Simulation summary

[PBE] UTaN3 (Pnma, #62): magnetic moment per atom = 0.00 μB/atom
[r2SCAN] Mn4FePd3 (I4/mmm, #139): magnetic moment per atom = 0.23 μB/atom
[PBEsol] Li4Ge7O16 (R-3m, #166): magnetic moment per atom = 0.00 μB/atom
[HSEsol] Mg3Hg2Se5 (I-4m2): magnetic moment per atom = 0.00 μB/atom
[PBE] scheelite LiGdF4: magnetic moment per atom = 0.00 μB/atom
[r2SCAN] ScV2B6 (P6/mmm, #191): magnetic moment per atom = 0.00 μB/atom
[r2SCAN] EuPt4Cu (P-6m2, #187) (remark: the magnetic order is undecided): magnetic moment per atom = 1.10 μB/atom
[r2SCAN+U] PbMn4O5 (R-3m): magnetic moment per atom = 0.00 μB/atom
[r2SCAN] NaYAsBr (P4/mmm): magnetic moment per atom = 0.00 μB/atom
[PBE] Ta6OsSi2 (I4/mcm): magnetic moment per atom = 0.00 μB/atom
[r2SCAN+rVV10] NaHPO3F (Cc, #9): magnetic moment per atom = 0.00 μB/atom
[r2SCAN] Nd2ZnGa (Fm-3m) (remark: 4f moments left out): magnetic moment per atom = 0.00 μB/atom